- Ar [Pm3̄n]: SevenNet-l3i5+D3(BJ) (machine-learned potential) lowest optical phonon frequency at Γ (imaginary shown as negative) -50.67 cm-1
- Sb3AlSe2S2Te2 [Cm]: PET-OMat-S+D3(BJ) (machine-learned potential) enthalpy of formation -0.36 eV atom⁻¹
- Ba₃La₄S₉ [R3]: PBEsol elastic modulus C33 87.39 GPa, elastic modulus C44 18.76 GPa, Poisson's ratio (Hill) 0.344, longitudinal wave velocity of the polycrystalline aggregate 4.216 km/s, isotropic aggregate V_S 2.056 km/s, θ_D from the mean sound velocity 218.8 K
- RbK₂NaBr₄ [P2/m]: PBEsol hole effective mass (harmonic mean over directions) 1.208 m_e, modulus of rigidity (Hill average) 8.20 GPa, VRH-averaged elastic modulus E 21.01 GPa, Poisson's ratio (Hill) 0.281, longitudinal wave velocity of the polycrystalline aggregate 2.963 km/s
- W₅MoN₆ [P3m1]: AM05 DOS within ~0.4 eV of E_F 0.660 states/eV per atom
- SnSi2O6 [Ima2]: HSE06 (remark: doubtful: it includes the strain energy of another functional's geometry) ΔE_mix vs. Ibam SiO₂ and Ibam SnO₂ 35.84 meV atom⁻¹
- Os3As2 [P-3m1], +1.5% shear strain between [0001] and [11-20]: HSE06 theoretical energy band gap 0.00 eV
- YHfPdCu [F4̄3m]: r2SCAN+D3(BJ)-ATM atomic volume 19.0 A^3/atom
- Al₄BSb₅ [R3m]: HSE06 (remark: doubtful: it includes the strain energy of another functional's geometry) enthalpy of formation -0.04 eV atom⁻¹
- MgHgCd₂Te₄ [Cm]: LDA hole effective mass (harmonic mean over directions) 0.183 m_e
- Ti₆TaSiC₄ [P6̄m2]: PBEsol atomic volume 12.2 A^3/atom
- InAl₃P₄ [P4̄3m], with the lattice vectors of InAl₃As₄: r2SCAN average distance from each atom to its closest neighbor 2.486 Å, ⟨d_NN⟩ (P site, 4-fold coordination) 2.504 Å
- Zr₄AuGe [I422]: PBEsol lowest optical phonon frequency at Γ (imaginary shown as negative) 78.58 cm-1, phonon-induced electrical resistivity parallel to the basal plane at 300 K 109.8 μΩ cm, ρ_c (phonon-limited, 300 K) 78.25 μΩ cm, electron-phonon coupling strength λ 0.765, conduction-electron mean free path at 300 K 1.662 nm
- Ba₂InO₃F [P4/nmm]: SevenNet-0 (machine-learned potential) enthalpy of formation -2.55 eV atom⁻¹
- TiMn2O6 [P-31m]: PBEsol+U (remark: not the ground state) magnetic moment per atom 0.67 μ_B/atom
- MgCd₄O₅ [I4/m], (100)-plane biaxial strain: +2%: SevenNet-0 (machine-learned potential) (remark: without LO-TO splitting) highest optical phonon frequency at Γ 423 cm-1
- Zn₃RhGa₂ [Immm]: r2SCAN+rVV10 theoretical energy band gap 0.00 eV
- MgCd₃S₄ [P3m1], uniaxial strain ε = -1.5% along [0001]: SCAN+rVV10 energy relative to the unstrained structure 1.214 meV atom⁻¹, σ (uniaxial, tension positive) -0.906 GPa
- AlLaZnIn₂ [I4̄m2]: PET-MAD-S 1.6 (machine-learned potential) atomic volume 23.2 A^3/atom
- ZrTiNb₂N₄ [Pmmm]: AM05 (remark: doubtful: it includes the strain energy of another functional's geometry) enthalpy of formation -1.66 eV atom⁻¹
- La₂InSi₂ [Immm]: PBEsol electrical resistivity at 300 K 44.7 μΩ cm
- MnGaSn [I4mm]: MACE-MPA-0 (machine-learned potential) (remark: not the ground state; doubtful: it relaxed to a cell whose proportions differ from the given one's by over 8%) modulus of rigidity (Hill average) 15.30 GPa, VRH-averaged elastic modulus E 41.98 GPa, elastic modulus C11 64.99 GPa, elastic modulus C12 53.50 GPa, elastic modulus C13 45.81 GPa, elastic modulus C33 72.58 GPa
- MnFeNiGa [F-43m]: r2SCAN atomic volume 11.7 A^3/atom
- Zn₃SSe₂ [Imm2]: PET-MAD-S 1.6+D3(BJ) (machine-learned potential) atomic volume 21.3 A^3/atom